Simulation summary

Calculations on Sr2Pt3AuPb4 (P-4m2) with SevenNet-l3i5 (machine-learned potential) yield a lowest Γ-point phonon frequency excluding acoustic modes (imaginary reported as negative) of -34.07 cm-1.
With PET-MAD-S 1.6 (machine-learned potential), we obtain for RhIn2 (#225) a lowest Γ-point phonon frequency excluding acoustic modes (imaginary reported as negative) of 143.7 cm-1.
Calculations on WPdNi6 (#123) with PET-OMat-S (machine-learned potential) yield a lowest Γ-point phonon frequency excluding acoustic modes (imaginary reported as negative) of 114.6 cm-1.
With LDA, we obtain for Br3F (#36) a lowest Γ-point phonon frequency excluding acoustic modes (imaginary reported as negative) of 10.99 cm-1.
With PET-OMat-S (machine-learned potential), we obtain for La3Si2 (P4/mbm) a lowest Γ-point phonon frequency excluding acoustic modes (imaginary reported as negative) of 34.71 cm-1.
With MACE-MPA-0 (machine-learned potential), we obtain for Ti6Ga2Se (Fm-3m) a lowest Γ-point phonon frequency excluding acoustic modes (imaginary reported as negative) of -38.21 cm-1.
Calculations on Au2Sn3Pb (Pn-3m) with GGA-PBEsol yield a lowest Γ-point phonon frequency excluding acoustic modes (imaginary reported as negative) of 30.03 cm-1.
With GGA-PBEsol, we obtain for MgNiGa5 (#123) a lowest Γ-point phonon frequency excluding acoustic modes (imaginary reported as negative) of 75.85 cm-1.
With GGA-PBEsol, we obtain for Ti4Mo3 (#8) a lowest Γ-point phonon frequency excluding acoustic modes (imaginary reported as negative) of 117.8 cm-1.
With PET-OMAD-S (machine-learned potential), we obtain for Al2NP (#31) a lowest Γ-point phonon frequency excluding acoustic modes (imaginary reported as negative) of 112.7 cm-1.
Calculations on WV3O8 (#71) with PET-OMat-S (machine-learned potential) yield a lowest Γ-point phonon frequency excluding acoustic modes (imaginary reported as negative) of 125.6 cm-1.
Calculations on HfPdPtAl (F-43m) with HSE yield a lowest Γ-point phonon frequency excluding acoustic modes (imaginary reported as negative) of 48.12 cm-1.